First-principles data

[DFT-PBEsol] Cs2NiF6(1 1 0) surface (Fm-3m, No. 225), 12.5 Å film: mean nearest-neighbor separation = 2.070 Å, slab thickness between the outermost nuclei = 11.67 Å, closest atom–atom distance = 1.781 Å
[PBE+D3(BJ)] ZrSnS2Se2 (P2/m, No. 10), free-standing 2D crystal, 1 layer: mean nearest-neighbor separation = 2.619 Å, z_max − z_min of the atomic positions = 3.321 Å, lattice parameter a = 3.653 Å, lattice parameter b = 6.540 Å
[PBE+D3(BJ)] Ga2SeS (P3m1, No. 156), free-standing 2D crystal, 2 layers: mean nearest-neighbor separation = 2.419 Å, z_max − z_min of the atomic positions = 12.52 Å, average interlayer spacing = 7.696 Å
[DFT-PBE] Li2AgSn(1 1 0) surface (F-43m, No. 216), 9.3 Å film: mean nearest-neighbor separation = 2.747 Å, slab thickness between the outermost nuclei = 7.423 Å, closest atom–atom distance = 2.722 Å
[DFT-PBE] RuCoSi2(1 1 0) surface (P4/mmm, No. 123), 4.1 Å film: mean nearest-neighbor separation = 2.389 Å, slab thickness between the outermost nuclei = 2.034 Å, closest atom–atom distance = 2.354 Å
[DFT-PBE] Mn2HgS3 (Imm2), (100) surface, 4.1 Å film: mean nearest-neighbor separation = 2.370 Å, slab thickness between the outermost nuclei = 2.484 Å, closest atom–atom distance = 2.342 Å
[DFT-PBEsol] Ge2N2O(1 1 0) surface (Cmc21, No. 36), 19.7 Å film: mean nearest-neighbor separation = 1.798 Å, slab thickness between the outermost nuclei = 18.17 Å, closest atom–atom distance = 1.746 Å
[DFT-PBEsol] FePd(11-20) surface (R-3m, No. 166), 8.0 Å film: mean nearest-neighbor separation = 2.532 Å, slab thickness between the outermost nuclei = 6.714 Å, closest atom–atom distance = 2.418 Å
[DFT-PBEsol] BaCaF4 (R-3m), (11-20) surface, 4.1 Å film: mean nearest-neighbor separation = 2.300 Å, slab thickness between the outermost nuclei = 2.315 Å, closest atom–atom distance = 2.247 Å
[DFT-PBEsol] NiFe, slab cut parallel to the (110) plane, about 10 Å thick, with Al for the outermost Fe: mean nearest-neighbor separation = 2.453 Å, z_max − z_min of the atomic positions = 8.877 Å, distance from a substituent to the closest unsubstituted atom of the slab = 2.486 Å
[DFT-PBEsol] Zn2STe(11-20) surface (R3m, No. 160), 4.0 Å film: mean nearest-neighbor separation = 2.328 Å, slab thickness between the outermost nuclei = 2.846 Å, closest atom–atom distance = 2.247 Å
[DFT-PBE] LuAlO3(11-20) surface (R3c, No. 161), 10.5 Å film: mean nearest-neighbor separation = 1.927 Å, slab thickness between the outermost nuclei = 9.784 Å, closest atom–atom distance = 1.812 Å
[DFT-PBE] AlN(1 1 0) surface (F-43m, No. 216), 14.0 Å film: mean nearest-neighbor separation = 1.874 Å, slab thickness between the outermost nuclei = 12.44 Å, closest atom–atom distance = 1.796 Å
[DFT-PBEsol] hexagonal delafossite ScCuO2(11-20) surface, 6.4 Å film: mean nearest-neighbor separation = 1.855 Å, slab thickness between the outermost nuclei = 4.745 Å, closest atom–atom distance = 1.804 Å
[DFT-PBEsol] La3YO6(11-20) surface (P3m1, No. 156), 7.7 Å film: mean nearest-neighbor separation = 2.248 Å, slab thickness between the outermost nuclei = 6.177 Å, closest atom–atom distance = 2.121 Å
[DFT-PBEsol] fcc Cu(1 1 0) surface, 7.6 Å film: mean nearest-neighbor separation = 2.465 Å, slab thickness between the outermost nuclei = 6.156 Å, closest atom–atom distance = 2.463 Å
[PBE+D3(BJ)] α-SnO, free-standing 2D crystal, 1 layer: mean nearest-neighbor separation = 2.241 Å, z_max − z_min of the atomic positions = 2.368 Å, lattice parameter a = 3.804 Å
[DFT-r2SCAN] 2H-AlP(10-10) surface, 6.7 Å film: mean nearest-neighbor separation = 2.294 Å, slab thickness between the outermost nuclei = 4.821 Å, closest atom–atom distance = 2.251 Å
[DFT-PBE] Fe2SeS, free-standing 2D crystal (remark: doubtful): mean nearest-neighbor separation = 2.199 Å, z_max − z_min of the atomic positions = 2.805 Å, lattice parameter a = 5.138 Å, lattice parameter b = 5.142 Å, mean S–neighbor distance (4 nearest neighbors) = 2.163 Å, mean Se–neighbor distance (4 nearest neighbors) = 2.309 Å
[DFT-r2SCAN] YRh2Si2(1 0 0) surface (I4/mmm, No. 139), 8.0 Å film: mean nearest-neighbor separation = 2.485 Å, slab thickness between the outermost nuclei = 6.219 Å, closest atom–atom distance = 2.339 Å
[DFT-PBEsol] marcasite-type NiSb2(0 1 0) surface, 15.7 Å film: mean nearest-neighbor separation = 2.492 Å, slab thickness between the outermost nuclei = 14.36 Å, closest atom–atom distance = 2.444 Å
[DFT-PBE] Al3PAs2 (P3m1), (11-20) surface, 10.0 Å film: mean nearest-neighbor separation = 2.408 Å, slab thickness between the outermost nuclei = 8.561 Å, closest atom–atom distance = 2.330 Å
[DFT-PBEsol] Ti2Pd3(0 0 1) surface (Cmcm, No. 63), 6.8 Å film: mean nearest-neighbor separation = 2.563 Å, slab thickness between the outermost nuclei = 4.521 Å, closest atom–atom distance = 2.541 Å
[rev-vdW-DF2] alpha-TiCl3, free-standing 2D crystal, 1 layer: mean nearest-neighbor separation = 2.414 Å, z_max − z_min of the atomic positions = 2.813 Å, lattice parameter a = 5.953 Å
[DFT-PBEsol] costibite CoSbS(1 0 0) surface (Pmn21, No. 31), 7.2 Å film: mean nearest-neighbor separation = 2.213 Å, slab thickness between the outermost nuclei = 5.441 Å, closest atom–atom distance = 2.075 Å
[PBE+D3(BJ)] PtSSe (P21/m), sheet, 1 layer: mean nearest-neighbor separation = 2.430 Å, z_max − z_min of the atomic positions = 2.667 Å, lattice parameter a = 3.617 Å, lattice parameter b = 6.271 Å
[DFT-PBEsol] RuNiGe2(1 0 0) surface (Pmn21, No. 31), 6.3 Å film: mean nearest-neighbor separation = 2.351 Å, slab thickness between the outermost nuclei = 4.679 Å, closest atom–atom distance = 2.312 Å
[DFT-PBEsol] C54 TiGe2(1 0 0) surface, 5.0 Å film: mean nearest-neighbor separation = 2.505 Å, slab thickness between the outermost nuclei = 3.425 Å, closest atom–atom distance = 2.460 Å
[DFT-PBEsol] PdAu, slab cut parallel to the (001) plane, about 12 Å thick ({111} on the underlying cubic axes), with Ni for the outermost Pd: mean nearest-neighbor separation = 2.674 Å, z_max − z_min of the atomic positions = 9.174 Å, distance from a substituent to the closest unsubstituted atom of the slab = 2.599 Å
[DFT-r2SCAN] Pt2GeSi(1 0 0) surface (Pmma, No. 51), 7.4 Å film: mean nearest-neighbor separation = 2.448 Å, slab thickness between the outermost nuclei = 5.208 Å, closest atom–atom distance = 2.447 Å
[DFT-PBE] Hg3O2Cl2(0 1 0) surface (P21/c, No. 14), 10.6 Å film (remark: doubtful: the cells may differ in a second way, such as a distortion that only some of them made, so their differences needn't come from the stated change): mean nearest-neighbor separation = 2.150 Å, slab thickness between the outermost nuclei = 13.02 Å, closest atom–atom distance = 2.005 Å
[DFT-PBEsol] Au3In (Pmmn), (100) surface, 7.1 Å film: mean nearest-neighbor separation = 2.910 Å, slab thickness between the outermost nuclei = 5.057 Å, closest atom–atom distance = 2.874 Å